Calculated properties

| compound | case | functional | minimum N-Rh distance [Å] | net Bader charge of the N solute atom [e] | normal expansion relative to the clean grain boundary [Å] |
|---|---|---|---|---|---|
| N at the Σ7 (321)[-111] symmetric tilt grain boundary in fcc Rh | interstitial, 3.7 solute atoms per nm² | r2SCAN | 1.93 | -0.85 | 0.25 |